- orthorhombic AuMgLiSe₂ (Pccm): r2SCAN heat of formation -1.00 eV/atom
- Ba4Li3AgAs4 (Imm2): HSE06 calculated VBM–CBM gap 1.31 eV